Simulation summary

Q: What does HISS+SOC give for CuPt-ordered Ga₂AsSb (space group R3m) ((0001) plane strained biaxially by +3%) (remark: doubtful: the gap is so narrow that the bands may be crossed or inverted)?
A: The calculated minimum vertical band gap is 0.083 eV.
When unstrained GaAs0.5Sb0.5 (alloy, F-43m) is measured, the band gap is 0.81 eV.

Task: estimate the HSE06 hybrid DFT result for SrCa2P2 (space group P-3m1).
Answer: formation enthalpy -1.24 eV/atom

Task: estimate the MACE-MPA-0 (machine-learned potential) result for Ba2TiSnO6 (space group Fm-3m).
Answer: formation enthalpy -2.78 eV/atom

Q: What does rVV10 give for trigonal HfTi₄S₄Se₆ (space group P3m1) (remark: without LO-TO splitting)?
A: The maximum zone-center phonon frequency (no LO-TO splitting) is 335 cm-1.

Task: estimate the r2SCAN meta-GGA result for monoclinic Y₂C₃N₆ (space group C2/m) ((001) plane strained biaxially by +1.2%).
Answer: ε(0) 10.9

Task: estimate the r²SCAN0 result for tetragonal SrMo₂O₄ (space group I4₁/amd).
Answer: calculated minimum vertical band gap 3.841 eV and maximum atom-resolved spin moment 1.903 μB

Q: What does PET-OMAD-S (machine-learned potential) give for pyrite-type RuS2 (space group Pa-3) (at 9 GPa)?
A: The bulk modulus B is 223 GPa.

Task: estimate the BLYP result for rhombohedral MgAl₂HfO₆ (space group R3).
Answer: conduction-band effective mass 0.59 mₑ

Task: estimate the r2SCAN meta-GGA result for monoclinic Li₂CoSnO₄ (space group P2/m).
Answer: Γ-point frequency of the computational cell's topmost phonon branch 584.4 cm-1 and maximum atom-resolved spin moment 2.621 μB

Task: estimate the HSE06 hybrid DFT result for CaNi4S4O4 (space group C2/m).
Answer: D(E) averaged from about 0.4 eV below to about 0.4 eV above E_F 0.097 states/eV per atom and Γ-point frequency of the computational cell's topmost phonon branch 709.7 cm-1

Q: What does MACE-MPA-0 (machine-learned potential) give for tetragonal VIr₅ (space group P4/mmm)?
A: The min. optical phonon freq. at Γ (imag. as negative) is 65.63 cm-1.

Q: What does BEEF-vdW give for monoclinic Pb₂SiGe₂ (space group Cm)?
A: The D(E) averaged from about 0.2 eV below to about 0.2 eV above E_F is 0.210 states/eV per atom.

Q: What does BEEF-vdW give for rhombohedral La₄Mg₃Ga (space group R-3m) (under an applied pressure of 2 GPa)?
A: The volume is 28.7 Å3/atom.

Q: What does r2SCAN meta-GGA give for Ir2CuPtAl4 (space group C222)?
A: The mass per unit volume is 11.35 g/cm3, the mean NN distance is 2.573 Å, the unit-cell edge length a is 5.149 Å, the unit cell dimension b is 8.183 Å, the cell length c is 5.217 Å and the average distance between Cu and its 12 nearest neighbours is 2.714 Å.

Task: estimate the OFR2 result for tetragonal RhPt₂Zn₄ (space group I4/mmm).
Answer: volume 15.1 Å3/atom

Task: estimate the HSE06 hybrid DFT result for triclinic KYIn₂I₅Cl (space group P1) (remark: without LO-TO splitting).
Answer: maximum zone-center phonon frequency (no LO-TO splitting) 247 cm-1

Q: What does PBEsol+SOC give for MnCo2AgN (space group P4/mmm)?
A: The net magnetic moment μ is 1.18 μ_B/atom.

Q: What does HISS give for tetragonal TiIn₃ (space group I4/mmm) (remark: without LO-TO splitting)?
A: The maximum zone-center phonon frequency (no LO-TO splitting) is 209 cm-1.

Task: estimate the DD-RSH-CAM result for hexagonal LiHfNO (space group P-6m2).
Answer: calculated bandgap 3.69 eV

Q: What does DFT (PBEsol) give for Ba3SrZn2S6 (space group Cm)?
A: The min. optical phonon freq. at Γ (imag. as negative) is -47.00 cm-1, the ⟨ε_∞⟩ is 5.966 and the zero-frequency electronic refractive index (directional average) is 2.442.

Q: What does DFT (PBEsol) give for tetragonal LiYS₂ (space group I4₁/amd) ((001) plane strained biaxially by -0.8%)?
A: The strain energy per atom is 1.453 meV/atom and the average of the two in-plane principal stresses (tension taken as positive) is -1.497 GPa.

Q: What does PET-OMat-S (machine-learned potential) give for kesterite Ag₂ZnSiS₄ (+1.6% uniaxial deformation along [110]) (remark: without LO-TO splitting)?
A: The maximum zone-center phonon frequency (no LO-TO splitting) is 471 cm-1.

Q: What does r2SCAN meta-GGA give for rhombohedral YFe₂Zn (space group R3m) (remark: doubtful; without LO-TO splitting)?
A: The maximum zone-center phonon frequency (no LO-TO splitting) is 274 cm-1.

Task: estimate the PET-OMat-S (machine-learned potential) result for orthorhombic Li₅NBr₂ (space group Immm) (+1.12% shear, axes [010] and [100]).
Answer: strain energy per atom 0.138 meV/atom and shearing stress (τ) 0.235 GPa

Q: What does HSE06 hybrid DFT give for monoclinic Ni₂B (space group C2/m)?
A: The D(E) averaged from about 0.2 eV below to about 0.2 eV above E_F is 0.297 states/eV per atom.

Q: What does SevenNet-0 (machine-learned potential) give for tetragonal NaLaVO₄ (space group P4/nmm) (-2.25% uniaxial deformation along [001]) (remark: not the ground state)?
A: The min. optical phonon freq. at Γ (imag. as negative) is 60.17 cm-1.

Q: What does r2SCAN meta-GGA give for monoclinic RbCsK₃F₅ (space group Cm)?
A: The conduction-band effective mass is 0.50 mₑ.

Q: What does r2SCAN meta-GGA give for orthorhombic MgCdZn₂S₄ (space group Amm2)?
A: The mass per unit volume is 3.783 g/cm3, the mean NN distance is 2.383 Å, the unit-cell edge length a is 3.928 Å, the unit cell dimension b is 7.852 Å, the cell length c is 11.26 Å and the average S-site bond length (4 nearest neighbors) is 2.418 Å.

Q: What does vdW-DF-cx give for rhombohedral Sc₂Te₂S (space group R-3m)?
A: The D(E) averaged from about 0.2 eV below to about 0.2 eV above E_F is 0.109 states/eV per atom.

Q: What does r2SCAN meta-GGA give for orthorhombic PbPtO₄ (space group Cmmm)?
A: The volume is 12.6 Å3/atom.

Q: What does PET-MAD-S 1.6+D3(BJ) (machine-learned potential) give for TlHSe (space group P-1)?
A: The volume is 26.0 Å3/atom.

Q: What does TM give for hexagonal Nb₄Al₃ (space group P6/mmm)?
A: The D(E) averaged from about 0.2 eV below to about 0.2 eV above E_F is 0.937 states/eV per atom.